DFT results

- gaseous SnCl2(NH2), name: amidodichlorotin: B2GP-PLYP-D3(BJ)//ωB97X-D3(BJ) (remark: not checked against measurements) ionization energy without geometry relaxation 8.80 eV, adiabatic ionization potential 8.01 eV, vertical EA 2.60 eV, AEA 3.42 eV, vertical detachment energy of the anion 4.12 eV
- gaseous Si(allyl)H3, name: (allyl)silane: r2SCAN-D4//ωB97X-D3(BJ) (remark: not checked against measurements) ionization energy without geometry relaxation 9.18 eV, adiabatic ionization potential 8.59 eV
- gaseous TiCl2(OEt), name: dichloro(ethoxo)titanium: PBE0-D3(BJ)//ωB97X-D3(BJ) (remark: not checked against measurements) ionization energy without geometry relaxation 8.33 eV, adiabatic ionization potential 8.03 eV, vertical EA 0.79 eV, AEA 1.29 eV, vertical detachment energy of the anion 1.75 eV
- gaseous GaMe(OSiH3), name: methyl(siloxo)gallium: r2SCAN-D4//ωB97X-D3(BJ) (remark: not checked against measurements) ionization energy without geometry relaxation 7.91 eV, adiabatic ionization potential 6.78 eV, vertical EA 1.16 eV, AEA 1.62 eV, vertical detachment energy of the anion 1.95 eV
- gaseous Ge(vinyl), name: vinylgermanium: PBE0-D3(BJ)//ωB97X-D3(BJ) (remark: not checked against measurements) ionization energy without geometry relaxation 7.01 eV, adiabatic ionization potential 6.86 eV, vertical EA 0.98 eV, AEA 1.13 eV, vertical detachment energy of the anion 1.12 eV
- gaseous HfCp2(OMe), name: bis(cyclopentadienyl)(methoxo)hafnium: PBE0-D3(BJ)//ωB97X-D3(BJ) (remark: not checked against measurements) ionization energy without geometry relaxation 5.50 eV, adiabatic ionization potential 5.42 eV
- gaseous N(OH), name: hydroxonitrogen: ωB97M-V//ωB97X-D3(BJ) (remark: not checked against measurements) ionization energy without geometry relaxation 10.43 eV, adiabatic ionization potential 9.74 eV
- gaseous B(allyl)Cl2, name: (allyl)dichloroborane: CCSD(T)//ωB97X-D3(BJ) (remark: not checked against measurements) ionization energy without geometry relaxation 10.01 eV, adiabatic ionization potential 9.49 eV, AEA 0.33 eV, vertical detachment energy of the anion 2.67 eV
- gaseous TeO2Br2, name: dibromodioxotellurium: B2GP-PLYP-D3(BJ)//ωB97X-D3(BJ) (remark: not checked against measurements) ionization energy without geometry relaxation 11.47 eV, adiabatic ionization potential 10.79 eV, vertical EA 2.46 eV, AEA 3.74 eV, vertical detachment energy of the anion 4.45 eV
- gaseous Nb(OH), name: hydroxoniobium: r2SCAN-D4//ωB97X-D3(BJ) (remark: not checked against measurements) ionization energy without geometry relaxation 6.96 eV, adiabatic ionization potential 6.65 eV, vertical EA 0.48 eV, AEA 0.52 eV, vertical detachment energy of the anion 0.53 eV
- gaseous B(SH)3, name: tris(sulfanyl)borane: CCSD(T)//ωB97X-D3(BJ) (remark: not checked against measurements) ionization energy without geometry relaxation 9.88 eV, adiabatic ionization potential 9.72 eV
- gaseous SnH(OH)2, name: hydridodihydroxotin: ωB97M-V//ωB97X-D3(BJ) (remark: not checked against measurements) ionization energy without geometry relaxation 8.65 eV, adiabatic ionization potential 7.65 eV, vertical EA 1.68 eV, AEA 2.39 eV, vertical detachment energy of the anion 3.13 eV
- gaseous RhO, name: rhodium monoxide: B2GP-PLYP-D3(BJ)//ωB97X-D3(BJ) (remark: not checked against measurements) ionization energy without geometry relaxation 8.89 eV, adiabatic ionization potential 8.68 eV, vertical EA 1.44 eV, AEA 1.45 eV, vertical detachment energy of the anion 1.45 eV
- gaseous Ga(NH2)3, name: triamidogallium: PBE0-D3(BJ)//ωB97X-D3(BJ) ionization energy without geometry relaxation 8.83 eV
- gaseous RhCl2(NH2), name: amidodichlororhodium: CCSD(T)//ωB97X-D3(BJ) (remark: not checked against measurements; a ground state's spin is unsure) ionization energy without geometry relaxation 9.33 eV, vertical EA 2.03 eV, AEA 3.01 eV
- gaseous ReOBr, name: bromooxorhenium: ωB97M-V//ωB97X-D3(BJ) (remark: not checked against measurements) ionization energy without geometry relaxation 8.98 eV, adiabatic ionization potential 8.93 eV, vertical EA 1.83 eV, AEA 2.16 eV, vertical detachment energy of the anion 2.34 eV
- gaseous W(CO)(PH3), name: carbonyl(phosphine)tungsten: ωB97M-V//ωB97X-D3(BJ) (remark: not checked against measurements) ionization energy without geometry relaxation 6.58 eV, adiabatic ionization potential 6.07 eV
- gaseous NbI, name: niobium monoiodide: CCSD(T)//ωB97X-D3(BJ) (remark: not checked against measurements) ionization energy without geometry relaxation 7.00 eV, adiabatic ionization potential 6.96 eV
- gaseous AlMe(OH2), name: aqua(methyl)aluminium: PBE0-D3(BJ)//ωB97X-D3(BJ) (remark: not checked against measurements) ionization energy without geometry relaxation 6.74 eV, adiabatic ionization potential 6.41 eV
- gaseous Al(OiPr), name: isopropoxoaluminium: ωB97M-V//ωB97X-D3(BJ) (remark: not checked against measurements) ionization energy without geometry relaxation 8.82 eV, adiabatic ionization potential 8.67 eV
- gaseous Mo(MeCp)(NO), name: (methylcyclopentadienyl)(nitrosyl)molybdenum: ωB97M-V//ωB97X-D3(BJ) (remark: not checked against measurements; a ground state's spin is unsure; spin-contaminated) ionization energy without geometry relaxation 6.47 eV, adiabatic ionization potential 6.26 eV
- gaseous MoCp2Cl, name: chlorobis(cyclopentadienyl)molybdenum: r2SCAN-D4//ωB97X-D3(BJ) (remark: not checked against measurements) ionization energy without geometry relaxation 6.23 eV, vertical EA 0.62 eV, AEA 1.04 eV, vertical detachment energy of the anion 1.30 eV
- gaseous [LiBr]2, name: lithium bromide dimer: CCSD(T)//ωB97X-D3(BJ) (remark: not checked against measurements) ionization energy without geometry relaxation 10.14 eV, adiabatic ionization potential 9.00 eV, vertical EA 0.12 eV, AEA (anion rearranges) 0.24 eV, vertical detachment energy of the rearranged anion 1.45 eV
- gaseous ZrH3, name: zirconium trihydride: B2GP-PLYP-D3(BJ)//ωB97X-D3(BJ) (remark: not checked against measurements) ionization energy without geometry relaxation 7.70 eV, adiabatic ionization potential 7.44 eV, vertical EA 0.44 eV